Computed values

wurtzite AlN, calcium-vacancy pair (Ca_Al–Va_N), charge +2, atom: Al with 4 N at 1.83 to 2.12 Å and 3 Al at 2.60 to 2.61 Å, 2.7 Å from the defect / DFT (r2SCAN) / Al Bader charge q (ground state): 2.36 e / change in Al Bader charge relative to the perfect crystal: -0.04 e
BaF2(100) [Fm-3m, cubic], CaF2 prototype, stepped 15.5 Å slab in a 4.38 Å × 8.76 Å cell, Ba atom 1.20 Å below the topmost atom / DFT (r2SCAN) / Bader effective charge Q: 1.72 e / shortest Ba-F interatomic distance: 2.496 Å
diamond cubic Si [Fd-3m], Te on Si's site next to Te on Si's site, net spin 1 μB at charge +1 and 0 μB at charge 0 / HISS + one-dimensional multiphonon theory with HSE06 coupling (remark: depends on the cell's size; other routes probably dominate; such values missed their lab check badly, and real capture can be far faster) / electron-capture cross section of the +1 charge state at 300 K, direct multiphonon process: 2.4e-14 cm²
reaction Zr(N(CH3)2)3Cp(g) + 13/2 Al(CH3)3(g) → ZrAl3(s) + 7/2 Al(CH3)2Cp(g) + 3 CH3NCH2(g) + 14 H2(g) / optB88-vdW//rev-vdW-DF2 (remark: this method missed its lab check, putting depositions too far uphill) / ZPE-uncorrected reaction energy (electronic energies only): 10.46 eV / reaction free energy at 200 °C with each gas at 1 bar: 2.00 eV / reaction free energy at 300 °C with each gas at 1 bar: 0.72 eV / reaction free energy at 400 °C with each gas at 1 bar: -0.59 eV
O vacancy with added H near the interface of amorphous Al2O3 on β-Ga2O3(-201), 1.4 angstroms inside the Al2O3 (amorphous) from interface 1 / DFT (r2SCAN) (remark: one site in one model; shallow levels aren't counted; the passivant doesn't stay bonded at the defect; its depth differs with its charge) / favoured charge state q at E_F = E_VBM of β-Ga2O3: 3 e / favored defect charge state with the Fermi level at E_C of β-Ga2O3: 1 e
O-decorated V_N near the interface between Si3N4 and the polar GaN surfaces, amorphous Si3N4 on GaN(000-1) (N face), interface no. 2, 1.4 Å from the interface into the Si3N4 / DFT (r2SCAN) (remark: one site in one model; not checked against measurements) / energy change upon passivation, with atoms supplied by or released as O2 molecules and the Fermi energy at the center of the GaN bandgap (negative when exothermic): -4.99 eV / passivation reaction energy (negative if exothermic) from H2O, releasing H2 (Fermi level at mid-gap of GaN): -2.51 eV
α-quartz SiO2(10-10) with 7.6 vicinal silanols per nm², C atom (in C2H6Al; bonded to 3 H and Al; one of 2 alike) of the adsorbed product of the step O-H* + AlMe3 → O-AlMe2* + CH4, coverage 0.76 per nm² / r2SCAN+rVV10 (remark: the product may have lower forms) / minimum bond distance r_min(C–H): 1.09 Å / longest C–H bond length: 1.10 Å / bond length d(C-Al): 1.95 Å / vertical position with respect to the top non-H surface atom prior to adsorption: 2.1 Å
amorphous oxide of In and Zn in the atomic ratio 2:1, O atom (of a hydroxyl; neighbours Zn at 1.96 Å (which has 4 O), In at 2.18 Å (6 O); H at 0.979 Å; 0.98 Å from the defect) at interstitial H (charge +1; as a hydroxyl; nearest metals Zn at 2.4 Å, Zn at 2.5 Å, In at 2.6 Å, Zn at 2.6 Å and Zn at 3.0 Å), 1 eV smearing, energy calibration from the experimental ZnO peak position / LAK with a full core hole on r2SCAN geometries (remark: such values missed their lab check; a learned potential made the glass) / photon energy at which the O K-edge absorption cross section first reaches 0.25 Mb: 533.32 eV / O K-edge absorption centroid position in the 528–548 eV window: 539.09 eV / O K-edge XANES peak energy (peak 1 of 2): 535.8 eV / energy position of oxygen K-edge XANES peak 2 of 2: 537.3 eV
monoclinic HfO2 [P21/c], F on O's site, threefold O site, charge -1 / PBEsol (partly with r2SCAN force constants) + T-matrix (remark: not checked against measurements; the defect's scattering is probably a little low; a charged defect's resonance can depend on the cell's size; the change in the bonds probably reaches beyond the atoms calculated; the host's anharmonic force constants fit less well than usual; sensitive to a small gap between the defect's levels) / lowest resonant phonon-scattering frequency, sharp or broad, from the scattering phase shifts: 6.5 THz
amorphous In-Ga-Zn oxide (In:Ga:Zn = 2:1:3), O atom (of a hydroxyl; neighbours Ga at 1.98 Å (which has 4 O), Zn at 2.25 Å (5 O), In at 2.29 Å (6 O); H at 0.975 Å; 0.97 Å from the defect) at interstitial H (charge +1; as a hydroxyl; nearest metals Ga at 2.4 Å, Zn at 2.6 Å, Zn at 2.7 Å, In at 2.7 Å and Ga at 3.0 Å) / r2SCAN ΔSCF (remark: a learned potential made the glass; without the cell's charged background, about 0.2 eV higher per unit of positive charge) / O 1s binding energy relative to the average for oxygen in the defect-free film: 1.83 eV
monoclinic ZrO2, germanium-silicon pair (Ge_Zr–Si_Zr), C1-symmetric defect with net charge +1 / PBEsol at r2SCAN's lattice / ⟨d(Si–O)⟩ over 4 O neighbors of the defect Si: 1.675 Å
free-standing (101)-oriented anatase TiO2 film (I41/amd, 6 cation layers thick), 2×1 cell, bare, 1 La on Ti sites and 1 F on O sites per 39 Å² cell, dopants in the outermost cation layer / PBEsol on r2SCAN+rVV10 geometries (remark: the same calculation in r2SCAN+rVV10 missed its lab check) / segregation energy relative to the film center (negative if favorable): -1.553 eV per La